First-principles data

MoP (P-6m2), cleavage on the (10-11) plane, WC-type structure, cut between atomic planes 1.75 Å apart, with Mo outermost on one side and P on the other | r²SCAN (remark: r2SCAN probably overstates the clean faces' magnetism) | unrelaxed E_sep (opening δ = 1.05 Å) 3.060 J/m² | unrelaxed E_sep (opening δ = 1.4 Å) 3.712 J/m² | unrelaxed E_sep (opening δ = 1.9 Å) 4.205 J/m² | unrelaxed E_sep (opening δ = 2.6 Å) 4.491 J/m² | unrelaxed E_sep (opening δ = 3.6 Å) 4.629 J/m² | rigid separation energy in the large-separation limit 4.685 J/m²
cubic magnesium oxide (MgO) (Fm3̄m), brittle cleavage parallel to the (111) crystallographic plane, cleaved between atomic layers 1.21 Å apart, one surface O-terminated and the other Mg-terminated | r²SCAN (remark: may depend on the slab's thickness) | rigid separation energy in the large-separation limit 12.506 J/m²